Calculated properties

crystal; symmetry; theory; atomic volume [A^3/atom]
intermetallic SrPdAuAl₂; P4/nmm; r²SCAN; 20.6
intermetallic CaNi₆Sn₆; Immm; r²SCAN; 16.6
Co3O2F4; P21/c; r2SCAN+U; 10.8
intermetallic Ba₂Pt₄AuGa₃; P4̄m2; r²SCAN; 21.3